DFT results

Ca2ScCu4Ge3 (space group P-4m2) was studied in DFT (r2SCAN), where its volume equals 18.0 Å^3/atom. Within MACE-MPA-0+D3(BJ) (machine-learned potential), TlSeS (space group No. 14) (at 1.5 GPa) is found to have a volume of 26.5 Å^3/atom. KYIn2Cl6 (space group No. 146) was studied in MACE-MPA-0 (machine-learned potential), where its volume equals 35.2 Å^3/atom. ScB3N4 (space group P-43m) (P-42m order) was studied in HSE06+BSE, where its spectral reflectance at 589 nm equals 17.99 % and its index of refraction n for 589 nm light equals 2.473. Within DFT (LDA), HfMnCoPt (space group Pmmm) (on the lattice of VMnCoPt) is found to have a magnetic moment per atom of 0.38 μB/atom. ZrMoNi2Si4 (space group No. 99) was studied in BLYP, where its DOS within ~0.2 eV of E_F equals 0.718 states/eV per atom. Within SOGGA, LiRuSi2O6 (space group R3) is found to have a magnetic moment per atom of 0.10 μB/atom. Be2AsN3 (space group No. 36) was studied in DD-RSH-CAM, where its calculated minimum direct energy gap equals 6.301 eV. MgMnCu4Zn2 (space group No. 123) (+1.5% biaxial strain in the (100) plane) was studied in PBEsol+DMFT, where its long-time d-shell moment in the paramagnet (maximum over sites) equals 3.362 μ_B and its maximum short-time (τ = 0) d-shell moment equals 3.511 μ_B. MgIn2SiN4 (space group No. 121) (+1.6% biaxial strain in the (001) plane) was studied in hybrid DFT (HSE06), where its out-of-plane strain normal to (001) equals -2.142 %. Within DFT-PBEsol, Hf2TiNi4Ge4 (space group No. 71) (+0.8% uniaxial strain along [010]) is found to have a calculated energy band gap of 0.00 eV. Within r2SCAN+rVV10, TiSn2SSe5 (space group No. 156) (on the lattice of HfSn2SSe5) is found to have a mean distance to the closest neighbouring atom of 2.648 Å and an avg. NN distance at the Ti site (6 neighbors) of 2.562 Å. Within rMGGAC, LiRhSe2 (space group P-3m1) is found to have a conduction-band effective mass of 0.56 m₀. Ba2GeSe4 (space group No. 11) was studied in MS1 (remark: doubtful: it includes the strain energy of another functional's geometry), where its enthalpy of formation equals -1.48 eV atom⁻¹. Within r2SCAN+rVV10, tantalum digermanide (space group No. 139) is found to have a DOS within ~0.2 eV of E_F of 0.254 states/eV per atom, a mean Fermi speed of 8.500 10⁵ m/s and a total energy with respect to the P6222 structure of 50.71 meV per atom. Within DFT-PBEsol, SrN6 (space group P21/m) is found to have a calculated energy band gap of 3.85 eV. Ag5Al4 (space group Immm) was studied in DFT-PBEsol (remark: without LO-TO splitting), where its highest Γ-point phonon frequency equals 287 cm^-1. Within rev-vdW-DF2, iodine trichloride (space group No. 2) (at 0.5 GPa) is found to have a conduction-band effective mass of 0.53 m₀. K2FeRuO6 (space group No. 160) (-0.5% uniaxial strain along [0001]) was studied in OFR2, where its magnetic moment per atom equals 0.16 μB/atom. Within DFT (r2SCAN), bismuth phosphide (space group No. 160) (at 0.5 GPa) is found to have a calculated minimum direct energy gap of 0.424 eV. Cr2Fe2PtNi3 (space group No. 107) was studied in DFT (r2SCAN) (remark: doubtful: it relaxed to a cell whose proportions differ from the given one's by over 8%), where its volume equals 12.2 Å^3/atom. SrTl2Se2O8 (space group No. 166) was studied in DFT-PBEsol (remark: without LO-TO splitting), where its highest Γ-point phonon frequency equals 844 cm^-1. Within r2SCAN+D3(BJ), selenium dioxide (space group No. 15) is found to have a density ρ of 4.171 g cm⁻³, a mean distance to the closest neighbouring atom of 1.746 Å, an a-axis lattice constant of 7.091 Å, a lattice parameter b of 5.082 Å, a lattice parameter c of 4.975 Å and a β (conventional cell) of 99.63 degrees. Experiment gives SeO2 (selenolite, tetragonal, P42/mbc) a density of 4.161 g/cm³ (299 K, X-ray diffraction). Within M06, Na2BaSrB2O6 (space group Cm) (+2% biaxial strain in the (100) plane) is found to have a calculated energy band gap of 6.03 eV. Within optPBE-vdW, PdRuF6 (space group No. 143) (remark: doubtful: a missing or small moment may come from starting with too little spin, or none) is found to have a DOS within ~0.4 eV of E_F of 0.655 states/eV per atom, a spin polarization near the Fermi level of -22.27 % and a highest spin moment of any atom of 1.230 μ_B. Within HSE03, Zr3Se5Te (space group No. 146) (-1.5% biaxial strain in the (0001) plane) is found to have a calculated energy band gap of 0.39 eV. In2GeCl6 (space group No. 164) was studied in hybrid DFT (HSE06), where its calculated energy band gap equals 2.01 eV. epsilon-indium sulfide (+1.5% uniaxial strain along [0001], other dimensions held) was studied in DFT-PBEsol, where its harmonic average of the effective mass of holes over crystal directions equals 0.663 m₀, its strain energy per atom equals 1.602 meV per atom and its longitudinal stress in uniaxial tension (+) or compression (−) equals 1.639 GPa. Sr2MoO5 (space group No. 5) was studied in hybrid DFT (HSE06), where its avg. NN distance at the Sr site (6 neighbors) equals 2.527 Å. SrRuTeO6 (space group No. 149) was studied in PBEsol+SOC, where its highest spin moment of any atom equals 1.421 μ_B and its magnitude of the largest atomic orbital magnetic moment equals 0.002 μ_B. Ca8Rh (space group No. 225) was studied in mBEEF (remark: doubtful), where its DOS within ~0.2 eV of E_F equals 0.781 states/eV per atom. Within hybrid DFT (HSE06), chalcopyrite ZnGeAs2 (space group I-42d) (+2.4% uniaxial strain along [100]) is found to have a calculated energy band gap of 0.91 eV. Experimentally, unstrained ZnGeAs2 (chalcopyrite, I-42d) has a band gap of 1.15 eV (at Γ).